According to r²SCAN, Ca2Pt4Ga3Al in P-4m2 has a formation energy of -1.00 eV per atom.
According to r²SCAN, CsAu(N₃)₄ in C2/c has an energy above hull of 561 meV/atom, a cohesive energy of 3.91 eV/atom, a density of 3.43 g/cm³ and a formation energy with spin-orbit coupling of 0.481 eV/atom.
According to r²SCAN, Pt₃AuBe₂ in P4/mmm has a volume of 13.0 Å³ per atom.
At the r²SCAN level, RuRh₂Au in P4/mmm shows a mean Bader basin volume (Ru) of 13.2 Å³, a mean Bader basin volume (Rh) of 14.2 Å³ and a mean Bader basin volume (Au) of 16.7 Å³.